- rhombohedral H2 I1 La1 (R3̄m): r²SCAN+D3(BJ) electron effective mass m* 1.92 m₀
- orthorhombic Mo3 Nb1 W2(010) (Cmmm), thickness t = 4.7 Å: HISS (remark: doubtful: it includes the strain energy of another functional's geometry) surface energy γ 4.8 J/m2